Relaxed structures from a DFT study of these cases:
- an N vacancy with added F near the interface of Si3N4 on the polar faces of Al0.25Ga0.75N
- an N vacancy near the interface of Si3N4 on the polar faces of Al0.25Ga0.75N

They can include metastable forms and reference structures, such as a clean host or a free molecule. Learned potentials proposed many of the starting structures, and made any amorphous part.

A periodic cell (Al20FGa55H21N145Si50, charge +1, net moment 1 μB), relaxed in r2SCAN:
292
Lattice="11.4786 0 0 -0.4415 11.4701 0 -0.3003 -0.2072 23.7841" pbc="T T T"
H 7.266 10.316 0.019
N 10.192 1.204 0.474
N 0.037 6.635 0.542
N 9.171 4.412 0.682
N 6.986 1.986 0.784
N 3.828 2.719 0.834
N 0.745 3.526 0.839
N 6.086 5.032 0.768
N 2.121 8.902 0.835
N 10.557 9.683 0.818
N 4.3 11.084 0.775
N 1.63 0.421 0.946
N 3.097 5.809 0.95
N 8.299 7.374 0.922
N 5.24 8.047 0.909
N 7.463 10.425 1.004
Ga 8.738 2.502 1.236
Ga 10.136 7.861 1.328
Al 9.244 10.973 1.305
Ga 6.531 0.282 1.416
Ga 3.355 0.898 1.431
Al 0.399 1.683 1.35
Ga 5.683 3.193 1.393
Ga 10.947 4.876 1.397
Ga 7.831 5.575 1.444
Al 4.76 6.273 1.445
Ga 1.786 7.054 1.368
Al 0.834 10.192 1.405
Ga 2.573 4.1 1.452
Ga 6.983 8.636 1.541
Ga 3.897 9.335 1.488
N 9.223 10.942 3.228
N 0.352 1.76 3.269
N 8.785 2.52 3.251
N 10.96 4.85 3.312
N 10.097 7.846 3.295
N 0.855 10.08 3.319
N 6.522 0.211 3.367
N 3.485 0.959 3.38
N 5.656 3.326 3.354
N 2.57 4.06 3.403
N 7.821 5.552 3.373
N 4.82 6.333 3.37
N 1.73 7.117 3.37
N 3.891 9.325 3.416
N 6.944 8.617 3.455
Ga 1.679 0.45 3.908
Ga 10.092 1.247 3.933
Ga 6.992 2.018 3.92
Ga 9.199 4.288 3.945
Al 3.036 5.833 3.913
Ga 10.542 9.655 3.92
Ga 3.897 2.758 3.979
Ga 0.799 3.522 3.96
Al 6.081 5.06 3.967
Ga -0.036 6.612 3.985
Ga 8.328 7.347 3.973
Al 5.207 8.083 4.003
Al 2.131 8.861 3.987
Ga 7.451 10.443 3.956
Ga 4.338 11.148 4.024
N 2.994 5.848 5.846
N 1.687 0.465 5.887
N 10.092 1.231 5.891
N 6.982 1.963 5.898
N 3.889 2.755 5.926
N 0.768 3.549 5.92
N 9.248 4.302 5.904
N 6.1 5.046 5.858
N -0.034 6.562 5.945
N 8.33 7.365 5.929
N 5.181 8.135 5.888
N 2.157 8.858 5.893
N 10.531 9.658 5.879
N 7.416 10.465 5.915
N 4.363 11.135 5.979
Al 6.538 0.221 6.521
Ga 0.38 1.742 6.549
Ga 8.755 2.498 6.505
Ga 5.661 3.259 6.523
Ga 2.564 4.055 6.513
Al 10.979 4.805 6.52
Ga 7.866 5.548 6.477
Ga 4.766 6.324 6.506
Al 1.72 7.101 6.484
Ga 10.122 7.882 6.514
Ga 6.959 8.66 6.472
Al 3.883 9.375 6.514
Ga 0.829 10.153 6.538
Ga 9.205 10.923 6.532
Ga 3.447 0.968 6.551
N 6.528 0.222 8.43
N 10.986 4.797 8.425
N 7.823 5.559 8.441
N 1.725 7.102 8.378
N 6.929 8.64 8.446
N 3.913 9.339 8.406
N 3.416 1.006 8.519
N 0.411 1.704 8.526
N 8.752 2.504 8.452
N 5.626 3.289 8.487
N 2.606 4.011 8.479
N 4.824 6.321 8.472
N 10.099 7.916 8.484
N 0.84 10.195 8.519
N 9.204 10.918 8.49
Ga 8.296 7.374 8.859
Ga 9.201 4.303 9.027
Al 6.093 5.035 9.032
Ga -0.03 6.602 9.022
Al 5.197 8.096 9.025
Ga 10.085 1.238 9.105
Ga 6.974 2.003 9.087
Al 3.892 2.759 9.092
Ga 0.842 3.516 9.127
Ga 3.018 5.814 9.082
Ga 2.15 8.864 9.109
Ga 7.421 10.43 9.084
Ga 4.301 11.142 9.059
Al 1.714 0.459 9.159
Ga 10.555 9.709 9.174
F 8.834 6.953 10.796
N 6.113 4.997 10.932
N 5.153 8.099 10.909
N 3.893 2.766 10.994
N 9.203 4.265 10.955
N 2.986 5.828 11.032
N 0.053 6.624 10.951
N 7.413 10.449 11.043
N 4.251 11.061 11.003
N 1.686 0.463 11.086
N 10.073 1.275 11.054
N 7.033 1.991 11.064
N 0.818 3.492 11.131
N 2.169 8.813 11.083
N 10.564 9.776 11.203
Ga 10.976 4.857 11.53
Ga 6.922 8.634 11.536
Ga 6.443 0.189 11.597
Al 8.793 2.539 11.587
Ga 5.645 3.207 11.637
Ga 7.81 5.414 11.647
Ga 4.782 6.284 11.559
Al 3.906 9.29 11.616
Ga 3.468 0.978 11.711
Al 0.35 1.705 11.655
Al 1.726 7.059 11.686
Ga 10.367 7.958 11.681
Ga 2.602 4.054 11.786
Ga 9.113 11.025 11.776
Ga 0.977 10.153 11.879
H 0.227 1.501 13.231
H 3.697 1.127 13.287
N 6.084 0.014 13.426
N 8.943 2.946 13.389
N 5.02 6.106 13.448
N 6.979 8.276 13.423
N 10.808 5.196 13.455
N 8.103 5.774 13.476
N 1.399 7.158 13.55
N 10.006 7.807 13.496
N 4.057 8.699 13.558
N 5.568 3.143 13.723
N 2.946 4.284 13.658
N 9.019 -0.003 13.806
N 1.574 9.839 13.815
H 6.542 3.387 13.943
H -0.003 4.522 13.876
Si 9.173 4.56 13.945
Si 8.395 7.43 13.992
Si 5.483 7.617 14.043
H 4.266 9.629 13.961
Si -0.194 6.822 14.141
Si 4.549 4.658 14.215
H 0.446 2.642 14.306
Si 2.385 8.353 14.326
H 9.318 10.975 14.365
Si 5.596 1.344 14.462
Si 6.951 11.19 14.488
Si 8.836 1.725 14.577
N 0.548 3.39 15.005
N 7.256 1.391 15.146
Si 2.171 3.899 15.125
Si 0.893 10.61 15.113
N 1.52 0.811 15.378
N 10.666 10.649 15.531
N 9.204 4.327 15.608
N 3.372 2.74 15.704
N 5.689 7.658 15.749
N 8.465 7.859 15.697
N 4.653 0.464 15.774
N 10.093 1.839 15.773
N 6.585 10.177 15.783
N 4.706 4.84 15.943
N -0.385 6.789 15.875
Si 10.618 3.457 16.039
N 2.806 8.048 16.006
Si -0.104 0.808 16.144
Si 3.018 1.181 16.148
H 9.044 5.115 16.222
N 1.946 5.257 16.245
Si 7.035 8.591 16.297
N 1.281 10.02 16.748
Si 4.537 3.349 16.843
Si 9.8 7.586 16.753
Si 4.37 7.93 16.75
Si 5.266 10.865 16.784
H 6.429 2.076 16.933
Si 0.5 5.748 17.018
Si 3.439 5.398 17.056
Si -0.37 10.198 17.154
N 4.242 9.576 17.385
N 11.073 4.21 17.475
Si 2.505 9.167 17.459
N 5.695 2.371 17.583
H 6.807 6.044 17.692
N 2.586 1.359 17.792
N 10.292 8.916 17.792
N -0.148 0.315 17.863
N 9.392 6.433 17.939
N 6.849 0.123 18.03
N 4.054 6.705 17.952
N 7.084 8.767 18.006
N 3.487 4.008 18.052
H 2.031 0.621 18.2
N 0.602 6.75 18.445
H 8.735 2.141 18.521
Si 7.922 5.991 18.651
Si 7.369 10.362 18.737
Si 2.665 2.738 18.797
Si 10.058 3.885 18.918
Si 5.912 1.28 19.014
N 9.641 2.205 18.979
N 8.352 4.428 19.199
Si 10.562 6.513 19.228
N 2.103 8.851 19.191
Si 10.358 0.684 19.282
N 8.974 10.672 19.361
Si 10.105 9.297 19.5
Si 6.498 8.126 19.575
Si 4.271 6.28 19.68
N 4.974 -0.06 19.81
N 1.291 3.031 19.825
Si 1.601 7.271 19.801
N 10.926 4.981 19.937
N 3.807 2.307 19.98
N 5.421 4.906 20.019
N 2.561 5.863 20.13
N 7.495 6.863 20.102
N 4.889 7.927 20.125
N 6.397 2.479 20.234
N 9.894 7.771 20.171
N 6.636 9.755 20.173
Si 7.107 4.047 20.298
N 2.136 0.323 20.365
Si 1.713 10.068 20.437
Si 1.122 4.657 20.474
N -0.033 9.891 20.451
Si 4.891 3.374 20.614
Si 3.769 0.746 20.652
Si 4.777 9.739 20.659
Si 1.122 1.599 20.912
N 10.982 0.937 21
H -0.393 10.703 20.969
Si 8.69 7.376 21.326
N 0.701 7.373 21.418
H 0.16 8.238 21.377
N 3.133 9.881 21.531
Si 7.257 10.097 21.773
N 8.362 0.287 22.012
N 7.343 4.326 22.037
N 0.771 4.833 22.188
N 9.543 6.034 22.219
N 8.203 8.75 22.178
H 7.556 0.834 22.337
N 4.067 0.947 22.331
N 4.503 3.653 22.27
N 5.526 10.151 22.262
Si 9.801 1.26 22.373
N 1.662 2.299 22.398
N 10.102 3.04 22.378
H 5.467 6.148 22.396
Si -0.167 6.246 22.503
Si 8.953 4.409 22.69
Si 5.76 4.757 22.797
Si 4.045 10.832 22.809
Si 3.418 2.418 22.897
Si 0.365 3.354 22.898
H 1.896 8.674 23.598
H 10.203 9.45 23.577
H 7.942 7.325 23.694
H 4.973 7.899 23.672

A periodic cell (Al20FGa55H21N145Si50, charge +2), relaxed in r2SCAN:
292
Lattice="11.4786 0 0 -0.4415 11.4701 0 -0.3003 -0.2072 23.7841" pbc="T T T"
H 7.268 10.309 0.025
N 10.193 1.202 0.476
N 0.039 6.633 0.544
N 9.173 4.409 0.685
N 6.988 1.983 0.791
N 3.83 2.717 0.835
N 0.747 3.524 0.84
N 6.088 5.03 0.771
N 2.124 8.9 0.839
N 10.559 9.681 0.823
N 4.302 11.081 0.777
N 8.301 7.372 0.928
N 5.244 8.045 0.916
N 1.633 0.419 0.953
N 3.099 5.807 0.961
N 7.464 10.422 1.01
Ga 8.741 2.498 1.232
Al 0.4 1.681 1.349
Ga 10.137 7.858 1.328
Al 9.246 10.97 1.305
Ga 6.533 0.279 1.416
Ga 3.359 0.896 1.43
Ga 5.684 3.192 1.391
Ga 10.95 4.875 1.395
Ga 7.833 5.572 1.445
Al 4.763 6.272 1.446
Ga 1.788 7.052 1.367
Al 0.837 10.189 1.406
Ga 2.574 4.096 1.451
Ga 6.985 8.633 1.546
Ga 3.899 9.333 1.49
N 9.225 10.94 3.233
N 0.353 1.758 3.271
N 8.787 2.517 3.253
N 10.962 4.848 3.314
N 10.098 7.844 3.302
N 0.856 10.078 3.324
N 6.524 0.208 3.372
N 3.489 0.956 3.383
N 5.658 3.324 3.358
N 2.572 4.056 3.405
N 7.823 5.551 3.38
N 4.823 6.332 3.376
N 1.731 7.116 3.375
N 3.894 9.323 3.421
N 6.948 8.614 3.465
Ga 1.681 0.449 3.9
Ga 10.095 1.245 3.93
Ga 6.994 2.017 3.915
Ga 9.202 4.285 3.938
Al 3.038 5.83 3.906
Ga 10.544 9.654 3.916
Ga 3.898 2.755 3.975
Ga 0.802 3.519 3.955
Al 6.081 5.057 3.964
Ga -0.033 6.61 3.981
Ga 8.33 7.344 3.974
Al 5.209 8.081 4.005
Al 2.133 8.859 3.987
Ga 7.453 10.442 3.955
Ga 4.34 11.146 4.022
N 2.995 5.846 5.847
N 1.69 0.464 5.887
N 10.095 1.23 5.893
N 6.985 1.962 5.901
N 3.89 2.753 5.927
N 0.77 3.547 5.92
N 9.251 4.299 5.905
N 6.099 5.043 5.862
N -0.033 6.561 5.95
N 8.331 7.362 5.947
N 5.184 8.133 5.897
N 2.159 8.856 5.898
N 10.534 9.656 5.884
N 7.419 10.463 5.923
N 4.366 11.133 5.985
Al 6.54 0.221 6.517
Ga 3.449 0.967 6.545
Ga 0.384 1.741 6.543
Ga 8.758 2.496 6.498
Ga 5.661 3.254 6.516
Ga 2.566 4.052 6.505
Al 10.982 4.801 6.513
Ga 7.865 5.536 6.461
Ga 4.765 6.321 6.502
Al 1.723 7.099 6.478
Ga 10.132 7.882 6.503
Ga 6.956 8.664 6.467
Al 3.884 9.375 6.511
Ga 0.833 10.154 6.531
Ga 9.21 10.924 6.526
N 6.535 0.218 8.434
N 10.988 4.796 8.423
N 7.822 5.553 8.445
N 1.722 7.101 8.379
N 3.918 9.334 8.411
N 3.42 1.003 8.519
N 0.415 1.704 8.526
N 8.755 2.507 8.454
N 5.628 3.287 8.487
N 2.607 4.01 8.478
N 4.823 6.321 8.476
N 10.098 7.914 8.503
N 6.94 8.633 8.466
N 0.84 10.194 8.519
N 9.209 10.92 8.491
Ga 8.304 7.36 8.763
Ga 9.205 4.304 9.011
Al 6.088 5.03 9.028
Ga -0.031 6.597 9.008
Al 5.203 8.093 9.011
Ga 10.09 1.242 9.097
Ga 6.976 2.005 9.075
Al 3.892 2.757 9.086
Ga 0.844 3.515 9.121
Ga 3.015 5.811 9.073
Ga 2.148 8.864 9.097
Ga 7.431 10.43 9.065
Ga 4.304 11.142 9.052
Al 1.718 0.46 9.153
Ga 10.559 9.718 9.172
N 9.189 4.325 10.947
N 6.104 5.001 10.932
N -0.006 6.642 10.943
F 8.306 7.371 10.896
N 5.197 8.09 10.91
N 10.07 1.296 11.047
N 3.892 2.768 10.992
N 2.967 5.836 11.028
N 7.448 10.42 11.041
N 4.266 11.052 11
N 1.693 0.467 11.084
N 7.041 1.993 11.057
N 0.811 3.502 11.129
N 2.168 8.808 11.075
N 10.564 9.795 11.207
Ga 10.973 4.862 11.539
Ga 6.452 0.201 11.589
Al 8.794 2.563 11.575
Ga 5.64 3.2 11.639
Ga 4.763 6.27 11.566
Ga 6.81 8.762 11.64
Al 3.899 9.284 11.606
Ga 3.476 0.977 11.709
Al 0.354 1.711 11.653
Ga 7.781 5.401 11.669
Al 1.704 7.064 11.678
Ga 10.387 7.998 11.703
Ga 2.597 4.053 11.789
Ga 9.134 11.055 11.799
Ga 0.994 10.165 11.886
H 0.224 1.487 13.225
H 3.716 1.119 13.282
N 6.106 0.004 13.417
N 8.95 2.953 13.376
N 5.021 6.089 13.447
N 6.982 8.237 13.409
N 10.812 5.197 13.457
N 8.11 5.772 13.475
N 1.39 7.163 13.538
N 10.002 7.805 13.495
N 4.063 8.687 13.545
N 5.57 3.134 13.716
N 2.944 4.281 13.655
N 9.034 -0.004 13.803
N 1.581 9.84 13.808
H 6.541 3.379 13.942
H 0 4.521 13.884
Si 9.182 4.558 13.95
Si 8.403 7.418 14.006
H 4.272 9.615 13.954
Si -0.191 6.818 14.148
Si 5.474 7.595 14.053
Si 4.546 4.642 14.22
H 0.448 2.638 14.307
Si 2.386 8.35 14.324
H 9.336 10.984 14.372
Si 5.598 1.335 14.457
Si 6.965 11.198 14.496
Si 8.844 1.733 14.572
N 0.547 3.392 14.999
N 7.264 1.395 15.136
Si 2.171 3.897 15.127
Si 0.896 10.609 15.111
N 1.524 0.81 15.371
N 10.669 10.647 15.523
N 9.204 4.321 15.608
N 3.376 2.738 15.698
N 5.694 7.657 15.747
N 8.465 7.855 15.697
N 4.658 0.459 15.763
N 10.098 1.837 15.765
N 6.592 10.173 15.776
N 4.709 4.836 15.94
N -0.386 6.788 15.874
Si 10.621 3.453 16.043
N 2.811 8.044 15.996
Si -0.101 0.805 16.143
Si 3.021 1.18 16.144
H 9.035 5.102 16.23
N 1.947 5.257 16.241
Si 7.038 8.591 16.305
N 1.282 10.012 16.739
Si 4.539 3.345 16.845
Si 9.801 7.583 16.759
Si 4.371 7.926 16.75
Si 5.27 10.863 16.785
H 6.436 2.079 16.939
Si 0.502 5.745 17.022
Si 3.44 5.395 17.056
Si -0.369 10.194 17.151
N 4.244 9.573 17.376
N 11.077 4.208 17.475
Si 2.506 9.165 17.461
N 5.695 2.366 17.582
H 6.811 6.039 17.693
N 2.59 1.355 17.786
N 10.291 8.915 17.789
N -0.146 0.312 17.857
N 9.394 6.427 17.939
N 4.055 6.702 17.948
N 6.848 0.119 18.027
N 3.486 4.004 18.048
N 7.085 8.766 18.008
H 2.043 0.615 18.2
N 0.603 6.75 18.442
H 8.726 2.141 18.548
Si 7.923 5.986 18.655
Si 7.37 10.362 18.741
Si 2.668 2.733 18.798
Si 10.06 3.883 18.922
Si 5.907 1.277 19.017
N 9.647 2.204 18.974
N 8.356 4.425 19.202
Si 10.564 6.51 19.231
N 2.105 8.85 19.188
Si 10.361 0.682 19.281
N 8.977 10.671 19.357
Si 10.105 9.295 19.501
Si 6.5 8.123 19.58
Si 4.274 6.276 19.681
N 4.975 -0.067 19.809
N 1.297 3.028 19.827
Si 1.603 7.269 19.801
N 10.931 4.979 19.936
N 3.819 2.299 19.972
N 5.423 4.902 20.017
N 2.563 5.861 20.126
N 7.497 6.86 20.104
N 4.89 7.924 20.123
N 6.402 2.475 20.234
N 9.894 7.769 20.17
N 6.639 9.753 20.175
Si 7.11 4.043 20.301
N 2.139 0.321 20.361
N -0.031 9.889 20.447
Si 1.715 10.066 20.437
Si 1.127 4.654 20.476
Si 4.894 3.37 20.615
Si 3.772 0.74 20.653
Si 4.778 9.734 20.662
Si 1.124 1.595 20.913
N 10.985 0.934 20.998
H -0.392 10.7 20.968
Si 8.692 7.373 21.329
N 0.702 7.371 21.415
H 0.161 8.235 21.374
N 3.134 9.878 21.531
Si 7.258 10.094 21.777
N 8.364 0.284 22.011
N 7.345 4.324 22.039
N 0.775 4.831 22.189
N 9.546 6.031 22.22
N 8.205 8.747 22.182
H 7.555 0.836 22.324
N 4.069 0.943 22.331
N 4.504 3.65 22.27
N 5.528 10.146 22.264
Si 9.802 1.258 22.371
N 1.664 2.295 22.399
N 10.104 3.038 22.379
H 5.466 6.146 22.397
Si -0.164 6.244 22.502
Si 8.955 4.407 22.691
Si 5.761 4.755 22.798
Si 4.047 10.829 22.81
Si 3.419 2.414 22.898
Si 0.367 3.351 22.898
H 1.9 8.674 23.601
H 10.204 9.447 23.582
H 7.942 7.325 23.7
H 4.979 7.899 23.679

A periodic cell (Al20FGa55H21N145Si50, charge +1, net moment 1 μB), relaxed in r2SCAN:
292
Lattice="11.4786 0 0 -0.4415 11.4701 0 -0.3003 -0.2072 23.7841" pbc="T T T"
H 7.233 10.329 0.016
N 10.192 1.205 0.47
N 0.039 6.633 0.542
N 9.174 4.412 0.68
N 6.983 1.988 0.779
N 3.828 2.719 0.834
N 0.747 3.523 0.837
N 6.086 5.033 0.768
N 2.117 8.902 0.831
N 10.552 9.683 0.812
N 4.299 11.084 0.774
N 1.627 0.42 0.938
N 3.095 5.808 0.946
N 8.296 7.373 0.915
N 5.233 8.046 0.903
N 7.455 10.428 0.997
Ga 8.736 2.503 1.228
Al 0.397 1.682 1.346
Ga 10.132 7.86 1.321
Al 9.238 10.973 1.295
Ga 6.526 0.287 1.415
Ga 3.35 0.897 1.427
Ga 5.68 3.195 1.391
Ga 10.95 4.874 1.394
Ga 7.831 5.574 1.44
Al 4.757 6.274 1.442
Ga 1.786 7.054 1.367
Al 0.829 10.191 1.399
Ga 2.572 4.099 1.451
Ga 6.977 8.636 1.529
Ga 3.891 9.336 1.485
N 8.775 2.525 3.242
N 9.211 10.945 3.219
N 0.346 1.762 3.262
N 10.954 4.849 3.308
N 10.087 7.846 3.288
N 0.845 10.081 3.313
N 6.508 0.218 3.362
N 3.473 0.961 3.376
N 5.645 3.328 3.352
N 2.562 4.062 3.402
N 7.812 5.552 3.369
N 4.811 6.336 3.368
N 1.724 7.119 3.366
N 6.932 8.618 3.443
N 3.881 9.327 3.413
Ga 1.667 0.45 3.905
Ga 10.084 1.254 3.919
Ga 6.983 2.024 3.915
Ga 9.193 4.292 3.938
Al 3.028 5.834 3.913
Ga 10.531 9.657 3.909
Ga 7.435 10.445 3.94
Ga 3.886 2.757 3.978
Ga 0.792 3.522 3.959
Al 6.069 5.061 3.962
Ga -0.042 6.612 3.975
Ga 8.315 7.349 3.962
Al 5.197 8.085 3.999
Al 2.12 8.863 3.985
Ga 4.324 11.152 4.02
N 2.981 5.851 5.846
N 1.668 0.464 5.884
N 10.079 1.249 5.871
N 6.968 1.972 5.892
N 3.87 2.754 5.926
N 0.755 3.552 5.92
N 9.239 4.311 5.898
N 6.081 5.048 5.855
N -0.042 6.563 5.931
N 8.307 7.366 5.918
N 5.167 8.138 5.886
N 2.142 8.861 5.891
N 10.509 9.66 5.868
N 7.387 10.469 5.896
N 4.342 11.14 5.974
Al 6.515 0.231 6.509
Ga 0.366 1.744 6.549
Ga 8.741 2.509 6.496
Ga 5.641 3.261 6.52
Ga 2.549 4.058 6.515
Al 10.97 4.812 6.52
Ga 7.848 5.546 6.461
Ga 4.751 6.328 6.506
Al 1.707 7.104 6.483
Ga 10.107 7.874 6.486
Ga 6.942 8.669 6.462
Al 3.868 9.38 6.511
Ga 0.808 10.152 6.539
Ga 9.176 10.941 6.49
Ga 3.423 0.968 6.555
N 6.497 0.239 8.417
N 8.731 2.529 8.445
N 10.977 4.812 8.427
N 7.799 5.559 8.431
N 1.71 7.106 8.377
N 10.069 7.891 8.448
N 6.923 8.643 8.446
N 3.905 9.344 8.403
N 9.149 10.961 8.422
N 3.381 1.001 8.524
N 0.395 1.706 8.528
N 5.599 3.293 8.486
N 2.588 4.015 8.481
N 4.808 6.329 8.475
N 0.796 10.18 8.518
Ga 8.284 7.366 8.789
Ga 9.192 4.324 9.013
Al 6.072 5.036 9.032
Ga -0.048 6.626 9.038
Al 5.192 8.102 9.014
Ga 7.394 10.449 9.049
Ga 10.061 1.252 9.083
Ga 6.955 2.016 9.074
Al 3.864 2.755 9.093
Ga 0.824 3.521 9.134
Ga 2.999 5.819 9.084
Ga 2.134 8.87 9.11
Ga 10.461 9.71 9.107
Ga 4.277 11.149 9.058
Al 1.678 0.437 9.178
F 8.131 7.302 10.843
N 9.187 4.359 10.946
N 6.1 4.999 10.934
N 5.22 8.092 10.909
N 10.036 1.332 11.029
N 3.87 2.762 10.997
N 2.981 5.829 11.037
N 0.025 6.692 10.965
N 10.134 9.765 10.975
N 7.328 10.47 11.011
N 4.23 11.069 11.005
N 1.653 0.43 11.11
N 7.023 2.017 11.055
N 0.794 3.509 11.137
N 2.254 8.791 11.063
Ga 10.974 4.921 11.534
Ga 6.397 0.233 11.589
Al 8.779 2.602 11.567
Ga 5.62 3.214 11.632
Ga 4.773 6.279 11.566
Ga 6.848 8.762 11.62
Al 3.94 9.287 11.614
Ga 3.431 0.971 11.719
Al 0.323 1.703 11.656
Ga 7.78 5.444 11.663
Al 1.736 7.078 11.69
Ga 9.025 11.093 11.727
Ga 2.586 4.054 11.793
Ga 10.663 8.243 11.833
Ga 1.032 10.085 11.988
H 0.189 1.53 13.234
H 3.705 1.134 13.288
N 6.096 0.018 13.427
N 8.95 2.969 13.374
N 5.058 6.089 13.45
N 7.03 8.257 13.406
N 10.842 5.203 13.466
N 8.143 5.794 13.473
N 10.064 7.816 13.534
N 1.446 7.17 13.572
N 4.129 8.669 13.562
N 5.578 3.138 13.719
N 2.962 4.287 13.663
N 9.024 0.01 13.779
H 6.555 3.379 13.924
H 0.026 4.518 13.87
Si 9.204 4.572 13.945
N 1.774 9.865 13.914
Si 8.459 7.439 13.994
H 4.324 9.603 13.961
Si 5.531 7.593 14.052
Si 4.567 4.649 14.22
Si -0.146 6.821 14.166
H 0.469 2.644 14.306
H 9.338 10.983 14.303
Si 2.463 8.338 14.364
Si 5.605 1.348 14.466
Si 6.967 11.207 14.489
Si 8.854 1.738 14.559
N 0.574 3.386 15.012
N 7.276 1.403 15.137
Si 2.195 3.897 15.135
Si 0.973 10.602 15.149
N 1.553 0.812 15.382
N 10.728 10.625 15.524
N 9.229 4.323 15.607
N 3.404 2.741 15.707
N 8.5 7.864 15.7
N 4.681 0.467 15.786
N 10.116 1.829 15.75
N 5.738 7.652 15.754
N 6.615 10.18 15.778
N 4.731 4.842 15.945
N -0.351 6.778 15.895
Si 10.642 3.447 16.04
N 2.857 8.015 16.041
Si -0.08 0.793 16.123
Si 3.045 1.184 16.156
H 9.071 5.107 16.228
N 1.971 5.248 16.261
Si 7.075 8.597 16.302
Si 4.566 3.351 16.85
Si 9.832 7.584 16.76
Si 4.424 7.918 16.77
N 1.329 10.025 16.792
Si 5.295 10.864 16.789
H 6.456 2.078 16.939
Si 0.525 5.736 17.035
Si 3.468 5.401 17.063
Si -0.333 10.193 17.16
N 4.286 9.567 17.395
N -0.387 4.199 17.481
Si 2.55 9.152 17.481
N 5.725 2.375 17.59
H 6.833 6.04 17.692
N 2.608 1.363 17.796
N 10.324 8.913 17.797
N -0.136 0.314 17.85
N 9.417 6.431 17.944
N 6.876 0.123 18.034
N 4.104 6.693 17.968
N 7.112 8.769 18.01
N 3.516 4.008 18.058
H 2.051 0.624 18.199
H 8.75 2.137 18.52
N 0.628 6.74 18.46
Si 7.945 5.988 18.654
Si 7.394 10.363 18.744
Si 2.689 2.74 18.8
Si 10.075 3.88 18.922
Si 5.934 1.279 19.019
N 9.656 2.201 18.977
N 8.371 4.426 19.205
Si 10.584 6.508 19.236
N 2.139 8.838 19.208
Si 10.378 0.682 19.274
N 8.999 10.668 19.363
Si 10.129 9.293 19.501
Si 6.52 8.126 19.58
Si 4.3 6.274 19.694
N 4.994 -0.063 19.812
N 1.314 3.029 19.827
Si 1.627 7.263 19.816
N 10.944 4.974 19.941
N 3.831 2.304 19.98
N 5.445 4.9 20.029
N 2.588 5.857 20.141
N 7.516 6.861 20.103
N 4.914 7.925 20.137
N 6.419 2.474 20.242
N 9.916 7.769 20.176
N 6.656 9.755 20.177
Si 7.124 4.046 20.302
N 2.156 0.319 20.364
Si 1.737 10.063 20.441
Si 1.142 4.652 20.479
N -0.008 9.887 20.451
Si 4.912 3.368 20.622
Si 3.789 0.744 20.652
Si 4.798 9.737 20.665
Si 1.139 1.595 20.91
N 11 0.935 20.996
H -0.369 10.702 20.965
Si 8.709 7.374 21.328
N 0.721 7.369 21.427
H 0.182 8.235 21.383
N 3.153 9.879 21.536
Si 7.276 10.096 21.777
N 8.377 0.286 22.005
N 7.354 4.327 22.041
N 0.786 4.83 22.191
N 9.556 6.03 22.218
N 8.221 8.748 22.18
H 7.568 0.836 22.32
N 4.082 0.947 22.331
N 4.514 3.651 22.273
N 5.544 10.153 22.267
Si 9.813 1.26 22.367
N 1.673 2.296 22.397
N 10.112 3.039 22.375
H 5.477 6.149 22.396
Si -0.154 6.242 22.506
Si 8.963 4.408 22.69
Si 5.768 4.758 22.797
Si 4.058 10.833 22.81
Si 3.426 2.416 22.897
Si 0.374 3.35 22.896
H 1.893 8.673 23.594
H 10.195 9.448 23.571
H 7.939 7.324 23.687
H 4.961 7.896 23.665
